Simulation summary

At the rev-vdW-DF2 level, an adsorbed H atom on the mixed Al–Rh termination of RhAl(110) in the presence of preadsorbed Cl (6.9 atoms nm⁻²) (1.01 nm² surface supercell) shows a minimum bond length from adsorbed-species hydrogen to surface rhodium of 1.80 Å and a minimum bond length from adsorbed-species hydrogen to surface aluminum of 1.91 Å.